First-principles data

Task: estimate the HSE06 on r²SCAN geometries result for an O atom (neighbours In at 2.03 Å (which has 5 O), In at 2.07 Å (5 O), In at 2.10 Å (6 O); 2.58 Å from the defect) at an O vacancy holding one H (charge +1; as H on metal; the missing O was bonded to 1 In and 3 Zn; nearest metals Zn at 1.9 Å, Zn at 2.3 Å, In at 2.6 Å, Zn at 2.9 Å and Ga at 3.2 Å) in a-InGaZnO4 cooled at a rate of 270 × 10¹² K/s (remark: such values missed their lab check; a learned potential made the glass; includes a lasting rearrangement of the glass).
Answer: C_Q (e²qQ/h) of ¹⁷O 5.35 MHz and EFG asymmetry parameter η 0.31